[r2SCAN] AgPd2(PO4)2 (space group Fddd) (remark: without LO-TO splitting): maximum zone-center phonon frequency (no LO-TO splitting) = 1047 1/cm
[r2SCAN] TTCP (tetracalcium phosphate): centre of the most intense infrared absorption band = 1001 1/cm, integrated intensity of the strongest infrared absorption band = 635 km/mol, total integrated IR intensity = 9410 km/mol, highest polar LO phonon frequency = 1138 1/cm